clean amorphous InGaZnO4 surface, band of the Ga-C stretch of CH3 bonded to Ga (one mode per cell) at the reacting site before the step AlMe2* → AlMe* + Me* (earlier: AlMe3 monomer dissociates at its bond to Me), cell area 1.2 nm² by rev-vdW-DF2 (remark: one small patch, and a learned potential made the glass) → avg. bond length (stretching bonds) 1.953 Å
α-cristobalite SiO2(101) with 4.9 single silanols per nm², band of the O-H stretch of hydrogen-bonded OH bonded to Si (the lower in wavenumber of 2 such; one mode per cell) at the reacting site after the step O-H* + Hf(OiPr)4 → O-Hf(OiPr)3* + iPrOH, 1.6 nm² cell by rev-vdW-DF2 (remark: the product may have lower forms) → avg. bond length (stretching bonds) 1.002 Å
hydroxylated alpha-Al2O3 (0001) carrying 15.3 × 10¹⁴ bridging OH/cm², band of the Al-O stretch of OH bonded to two Al and Hf (mixed with the Al-O stretch of OH bonded to two Al; one mode per cell) at the reacting site after the step O-H* + O-Hf(OH)3* → (O)2Hf(OH)2* + H2O (earlier: HfCl4 binds at O-H and loses Cl as HCl, then H2O replaces the grafted group's Cl with OH, releasing HCl (three times)), cell area 1.4 nm² by r²SCAN+rVV10 (remark: the product may have lower forms) → avg. bond length (stretching bonds) 1.839 Å, Cartesian force constant of the bonded pair projected onto the bond axis 8.8 eV/Å²
bare (110)-oriented Mo, band of the C-H stretch of CH3 bonded to three Mo (the highest in wavenumber of 3 such; one mode per cell) at the reacting site after the step InMe3 → InMe2* + Me*, cell area 1.1 nm² by r²SCAN+rVV10 (remark: the product may have lower forms) → avg. bond length (stretching bonds) 1.110 Å, Cartesian force constant of the bonded pair projected onto the bond axis 26.4 eV/Å²
β-Si3N4(0001) functionalized with NH2 at 6.0/nm² and NH at 6.0/nm², band of the Mo-N stretch of N bonded to Mo and Si (mixed with the twist of NH2 bonded to two Si; Si-N stretch of N bonded to Mo and Si; one mode per cell) at the reacting site after the step N-H* + MoCl5 → N-MoCl4* + HCl, cell area 1.5 nm² by rev-vdW-DF2 (remark: other bonds also changed, which the equation doesn't show; the product may have lower forms) → avg. bond length (stretching bonds) 1.737 Å
clean monoclinic WO3(001) surface, band of the antisymmetric Mo-O stretch of O bonded to Mo and W (mixed with the W-O stretch of O bonded to Mo and W; one mode per cell) at the reacting site after the step MoO2Cl2 → MoO2Cl* + Cl*, cell area 1.1 nm² by rev-vdW-DF2 (remark: the product may have lower forms) → avg. bond length (stretching bonds) 1.823 Å
hydroxyl-terminated monoclinic HfO2(-111) with 2.3 terminal and 2.3 bridged OH per nm², band of the O-H stretch of hydrogen-bonded OH bonded to two Hf (one mode per cell) at the reacting site after the step OH* + MeSO3H → O3SMe* + H2O, cell area 1.3 nm² by rev-vdW-DF2 (remark: the product may have lower forms) → avg. bond length (stretching bonds) 0.978 Å
uncovered TiN(100), band of the Mo-O stretch of O bonded to Mo and Ti (the higher in wavenumber of 2 such; one mode per cell) at the reacting site after the step MoO2Cl2 → MoO2Cl* + Cl*, cell area 1.2 nm² by rev-vdW-DF2 (remark: the product may have lower forms) → avg. bond length (stretching bonds) 1.799 Å